Simulation summary

- 2H-NbS2, Sc-for-Nb substitution, 12.5% Sc doping: r2SCAN (remark: doubtful: the cells may differ in a second way, such as a distortion that only some of them made, so their differences needn't come from the stated change) N(E) within ~0.4 eV of E_F 0.512 states/eV per atom